First-principles data

| formula | system | method | remark | result |
|---|---|---|---|---|
| the aqueous cleavage of the Ge-Ge bond of Ge(GeH3)(OH)2-GeH3 (a cluster model of germanium) by HF | 2 further explicit waters, etchant at 1 mol/L, direct path with no adduct | LC-ωPBE-D3(BJ)/SMD//B3LYP-D4 | this method missed its lab check; the change with temperature is unreliable; ωB97M-V's barriers for Ge and SiGe are far above those from measured etch rates | per-bond log10 TST rate (rate in s⁻¹) for 1 M etchant at T = 80 °C -11.8 |
| Ru/o-ZrO₂/Ru stack in short circuit ((111)-oriented Pca2_1 film, (0001)-oriented metal) | 6 cation planes thick, hcp Ru strained to fit the film, abrupt single-domain model, polarization counted from cubic fluorite, with 1/2 O added and 1/2 H added for each outermost cation at its top interface, polarized toward the top interface | TASK on r2SCAN+rVV10 geometries | the same calculation in HSE06 missed its lab check | electron barrier Φe at the interface with negative bound polarization charge 2.04 eV; Schottky barrier for electrons ΦBn (P toward the contact) 2.74 eV; hole Schottky barrier height with polarization pointing away from the interface 3.07 eV; p-type SBH (polarization into the interface) 2.38 eV |